First-principles data

Task: estimate the harmonic transition-state theory on optB88-vdW//rev-vdW-DF2 result for the step with initial state CH* and final state C* + H* on Ir (211) (remark: the same calculation in rev-vdW-DF2 missed its lab check on barriers).
Answer: log10(kf/s⁻¹) at 200 °C 3.9, log10(kf/s⁻¹) at 300 °C 5.5, log10(kf/s⁻¹) at 400 °C 6.7 and log10(k_rev/s⁻¹) at 300 °C, per site at unit coverages 5.5

Q: What does harmonic transition-state theory on rev-vdW-DF2 give for the decomposition of chemisorbed or physisorbed CH3 to surface-bound CH2 and H on Al/Co-terminated CoAl(110) (remark: this method missed its lab check on barriers)?
A: The log10(kf/s⁻¹) at 200 °C is 9.9, the log10(kf/s⁻¹) at 300 °C is 10.5, the log10(kf/s⁻¹) at 400 °C is 10.9 and the log10(k_rev/s⁻¹) at 300 °C, per site at unit coverages is 7.8.

Task: estimate the harmonic transition-state theory on RPBE//rev-vdW-DF2 result for the reaction Mo(CO)4* → Mo(CO)3* + CO* on Si-terminated hexagonal MoSi2(10-11).
Answer: log10(kf/s⁻¹) at 200 °C 12.1, log10(kf/s⁻¹) at 300 °C 12.4, log10(kf/s⁻¹) at 400 °C 12.6 and log10(k_rev/s⁻¹) at 300 °C, per site at unit coverages 1.6

Q: What does harmonic transition-state theory on rev-vdW-DF2 give for Al(N(CH3)2)F2* → AlF2* + N(CH3)2* over the Al/Ir-terminated IrAl (110) surface (remark: this method missed its lab check on barriers)?
A: The log10(kf/s⁻¹) at 200 °C is 3.5, the log10(kf/s⁻¹) at 300 °C is 5.1, the log10(kf/s⁻¹) at 400 °C is 6.3, the log10(k_rev/s⁻¹) at 300 °C, per site at unit coverages is 8.0 and the log10 of the probability of reaction per surface impingement from the gas at 300 °C is 0.0.

Task: estimate the harmonic transition-state theory on RPBE//rev-vdW-DF2 result for the reaction Ta(NH3)Cl3* → TaCl3* + NH3* on N-terminated ε-TaN(10-11).
Answer: log10(kf/s⁻¹) at 200 °C 4.0, log10(kf/s⁻¹) at 300 °C 5.5, log10(kf/s⁻¹) at 400 °C 6.6 and log10(k_rev/s⁻¹) at 300 °C, per site at unit coverages -0.8

Q: What does harmonic transition-state theory on RPBE//rev-vdW-DF2 give for the reaction Mo(CH2CHCH2)Cp(CO)2* + H* → MoCp(CO)2* + CH3CHCH2* on Mo(110) precovered with 11.4 H per nm² (1.75 nm² cell) (remark: an adsorbed state may be short-lived; the path may rise further; only an estimate, as no saddle converged; may be too fast, as any rise to the separated fragments isn't counted)?
A: The log10 of the forward rate constant in site⁻¹ s⁻¹ at 200 °C and unit coverages is -9.7, the log10 of the forward rate constant in site⁻¹ s⁻¹ at 300 °C and unit coverages is -5.4 and the log10 of the forward rate constant in site⁻¹ s⁻¹ at 400 °C and unit coverages is -2.4.

Task: estimate the harmonic transition-state theory on r2SCAN+rVV10//rev-vdW-DF2 result for the conversion of adsorbed CH3CH(CH)NC(CH3)NCH(CH2)CH3 and adsorbed oxygen into adsorbed CH3CH(CH)NC(CH3)NCH(CH)CH3 and adsorbed OH on Co(0001) (remark: the same calculation in rev-vdW-DF2 missed its lab check on barriers; its magnetic state may differ from rev-vdW-DF2's; the barrier may be far too high, as the path may not begin at the reactant's lowest pose).
Answer: log10 of the forward rate constant in site⁻¹ s⁻¹ at 200 °C and unit coverages 5.3, log10 of the forward rate constant in site⁻¹ s⁻¹ at 300 °C and unit coverages 6.7, log10 of the forward rate constant in site⁻¹ s⁻¹ at 400 °C and unit coverages 7.8 and log10(k_rev/s⁻¹) at 300 °C, per site at unit coverages 3.4

Q: What does harmonic transition-state theory on optB88-vdW//rev-vdW-DF2 give for IrI3(ads) → IrI2(ads) + I(ads) on Si-terminated IrSi(011) (axes b < a < c) (remark: the same calculation in rev-vdW-DF2 missed its lab check on barriers)?
A: The log10(kf/s⁻¹) at 200 °C is 8.5, the log10(kf/s⁻¹) at 300 °C is 9.2, the log10(kf/s⁻¹) at 400 °C is 9.6 and the log10(k_rev/s⁻¹) at 300 °C, per site at unit coverages is 4.6.

Q: What does harmonic transition-state theory on r2SCAN+rVV10//rev-vdW-DF2 give for the formation of SiI* and an adsorbed chlorine atom from SiClI* on silicon-terminated C49-type TiSi2(021) (Miller indices for a < c < b) (remark: the same calculation in rev-vdW-DF2 missed its lab check on barriers; the saddle has no imaginary mode on a rigid slab; the surface itself rearranges)?
A: The log10(kf/s⁻¹) at 200 °C is 9.6, the log10(kf/s⁻¹) at 300 °C is 10.1, the log10(kf/s⁻¹) at 400 °C is 10.4 and the log10(k_rev/s⁻¹) at 300 °C, per site at unit coverages is 3.6.

Q: What does harmonic transition-state theory on r2SCAN+rVV10//rev-vdW-DF2 give for the reaction SiClF* → SiF* + Cl* on Ni/Si-terminated NiSi(010) (axes b < a < c) (remark: the same calculation in rev-vdW-DF2 missed its lab check on barriers; the surface itself rearranges)?
A: The log10(kf/s⁻¹) at 200 °C is 7.1, the log10(kf/s⁻¹) at 300 °C is 8.1, the log10(kf/s⁻¹) at 400 °C is 8.7 and the log10(k_rev/s⁻¹) at 300 °C, per site at unit coverages is 5.2.

Task: estimate the harmonic transition-state theory on rev-vdW-DF2 result for the conversion of adsorbed CCHCHC(CH)CHC and adsorbed oxygen into adsorbed CCHCHC(C)CHC and adsorbed OH on Ru(0001) (remark: this method missed its lab check on barriers).
Answer: log10 of the forward rate constant in site⁻¹ s⁻¹ at 200 °C and unit coverages -2.1, log10 of the forward rate constant in site⁻¹ s⁻¹ at 300 °C and unit coverages 0.6, log10 of the forward rate constant in site⁻¹ s⁻¹ at 400 °C and unit coverages 2.5 and log10(k_rev/s⁻¹) at 300 °C, per site at unit coverages 4.6

Q: What does harmonic transition-state theory on RPBE//rev-vdW-DF2 give for H transfer to the surface, AlH2(N(CH3)3)* → AlH(N(CH3)3)* + H*, on Al-terminated Al3Ta(110) (remark: the saddle is mainly another motion than the bond's breaking)?
A: The log10(kf/s⁻¹) at 200 °C is 7.1, the log10(kf/s⁻¹) at 300 °C is 8.3 and the log10(kf/s⁻¹) at 400 °C is 9.1.